amorphous Si3N4 with 4.3 NH2 and 4.3 NH per nm², (ethylcyclopentadienyl)(pyrrolyl)ruthenium adsorbed on a full inhibitor layer of acetylacetone (enol) (bound by Hacac + NH2* → C5H7O2* + NH3; 3.4 per nm²), 1.16 nm² cell, gas at 10 Pa | transition-state theory on optB88-vdW//r²SCAN+rVV10 (remark: not checked against measurements; one patch of a glass that a learned potential made; the slab has a lower form; with estimated vibrations) | log10 of the equilibrium fractional coverage by the intact molecule, ignoring reactions (250 °C) -6.3
amorphous SiO2 film surface with an areal OH density of 4.1/nm², tricarbonyl(trimethylenemethane)ruthenium adsorbed on a full inhibitor layer of 1,2,4-triazole (bound by triazole + OH* → C2H2N3* + H2O; 3.4 per nm²), lateral cell area 1.45 nm², under 10 Pa of gas | transition-state theory on r²SCAN+rVV10 (remark: not checked against measurements; one patch of a glass that a learned potential made; the slab has a lower form; with estimated vibrations) | log10 of the equilibrium fractional coverage by the intact molecule, ignoring reactions (250 °C) -8.7
bare Ru(0001) surface, tetrakis(tert-butoxo)hafnium adsorbed on a full inhibitor layer of butylphosphonic acid (bound by BuPO3H2 → PC4H10O3* + ½ H2; 5.7 per nm²), lateral cell area 1.57 nm², under 10 Pa of gas | transition-state theory on r²SCAN+rVV10 (remark: not checked against measurements; the reference layer relaxed to a lower form; with estimated vibrations) | log10 of the equilibrium fractional coverage by the intact molecule, ignoring reactions (250 °C) -9.3
bare W(110) surface, tris(cyclopentadienyl)lanthanum adsorbed, lateral cell area 1.13 nm², under 10 Pa of gas | transition-state theory on optB88-vdW//r²SCAN+rVV10 (remark: not checked against measurements; crowded by its periodic images; the adsorbed molecule has a nearly broken bond) | log10 of the equilibrium fractional coverage by the intact molecule, ignoring reactions (250 °C) 0.0
bare Cu(111) surface, MoCl5 adsorbed on a full inhibitor layer of ethanol (bound by EtOH → C2H5O* + ½ H2; 4.7 per nm²), lateral cell area 1.48 nm², under 10 Pa of gas | transition-state theory on r²SCAN+rVV10 (remark: not checked against measurements; the inhibitors move aside, over an unknown barrier; with estimated vibrations) | log10 of the equilibrium fractional coverage by the intact molecule, ignoring reactions (400 °C) 0.0
amorphous Al2O3 with 7.2 OH per nm², bis(tert-butylimido)bis(dimethylamido)molybdenum adsorbed on a full inhibitor layer of ethanol (bound by EtOH + OH* → C2H5O* + H2O; 5.4 per nm²), 1.11 nm² cell, gas at 10 Pa | transition-state theory on rev-vdW-DF2//r²SCAN+rVV10 (remark: not checked against measurements; crowded by its periodic images; one patch of a glass that a learned potential made; the slab has a lower form; with estimated vibrations) | log10 of the equilibrium fractional coverage by the intact molecule, ignoring reactions (250 °C) -9.2
pristine TiN(100), MoOF4 adsorbed on a full inhibitor layer of acetylacetone (enol) (bound by Hacac → C5H7O2* + ½ H2; 3.4 per nm²), less one molecule per cell,, lateral cell area 1.78 nm², under 10 Pa of gas | transition-state theory on rev-vdW-DF2//r²SCAN+rVV10 (remark: not checked against measurements; its electronic state is in doubt; with estimated vibrations) | log10 of the equilibrium fractional coverage by the intact molecule, ignoring reactions (400 °C) 0.0
bare Mo(110) surface, Mo(C6H6)2 adsorbed on a full inhibitor layer of (dimethylamino)trimethylsilane (bound by SiMe3(NMe2) → SiC5H14N* + ½ H2; 2.0 per nm²), lateral cell area 1.54 nm², under 10 Pa of gas | transition-state theory on rev-vdW-DF2//r²SCAN+rVV10 (remark: not checked against measurements; a structure isn't fully relaxed; with estimated vibrations) | log10 of the equilibrium fractional coverage by the intact molecule, ignoring reactions (250 °C) -8.0
native oxide of molybdenum, modeled as amorphous MoO3 with 4.1 OH per nm², MoO2Br2 adsorbed, lateral cell area 1.46 nm², under 10 Pa of gas | transition-state theory on ωB97M-V//r²SCAN+rVV10 (remark: not checked against measurements; one patch of a glass that a learned potential made) | log10 of the equilibrium fractional coverage by the intact molecule, ignoring reactions (250 °C) -7.8
amorphous HfO2 film surface with an areal OH density of 6.7/nm², HfCl4 adsorbed on a full inhibitor layer of butanethiol (bound by BuSH + OH* → C4H9S* + H2O; 3.3 per nm²), less one molecule per cell,, lateral cell area 1.19 nm², under 10 Pa of gas | transition-state theory on ωB97M-V//r²SCAN+rVV10 (remark: not checked against measurements; one patch of a glass that a learned potential made; with estimated vibrations) | log10 of the equilibrium fractional coverage by the intact molecule, ignoring reactions (250 °C) 0.0
AlN(0001), with NH2 on three in four of the top Al atoms and NH3 on the rest, HfCl4 adsorbed, 1.00 nm² cell, gas at 10 Pa | transition-state theory on r²SCAN+rVV10 (remark: not checked against measurements; the polar slab has an unscreened field) | log10 of the equilibrium fractional coverage by the intact molecule, ignoring reactions (250 °C) -0.2
native oxide of tungsten, modeled as amorphous WO3 with 4.1 OH per nm², tricarbonyl(trimethylenemethane)ruthenium adsorbed on a full inhibitor layer of (dimethylamino)trimethylsilane (bound by SiMe3(NMe2) + H* → SiC3H9* + C2H7N; 2.7 per nm²), lateral cell area 1.46 nm², under 10 Pa of gas | transition-state theory on optB88-vdW//r²SCAN+rVV10 (remark: not checked against measurements; one patch of a glass that a learned potential made; with estimated vibrations) | log10 of the equilibrium fractional coverage by the intact molecule, ignoring reactions (250 °C) -8.5